DFT results

- AlFeSr4O8 [P4/mmm]: DFT-r2SCAN density 5.18 g/cm³, cohesive energy 5.46 eV/atom, states at Fermi level 0.348 per eV per atom